Computed values

formula	system	method	remark	initial-state O 1s binding energy relative to the average for oxygen in the defect-free film [eV]	ΔE_B(O 1s, initial state) with respect to the same site in the defect-free cell [eV]
amorphous InGaZnO4 of low density (5.24 g/cm³)	O atom (bonded to 2 Ga and 1 Zn; 2.56 Å from the defect) at an O vacancy holding one H (charge -1; as H on metal; the missing O was bonded to 1 Ga and 2 Zn; nearest metals Zn at 1.3 Å, Zn at 1.6 Å, Ga at 1.7 Å, In at 3.1 Å and Zn at 3.5 Å)	r2SCAN	not checked against measurements; a learned potential made the glass; metals trap two of the electrons, and in HSE06 such forms are almost never as stable as charge +1; without the cell's charged background, about 0.2 eV higher per unit of positive charge; with the core hole its sign may differ	-0.58	-0.03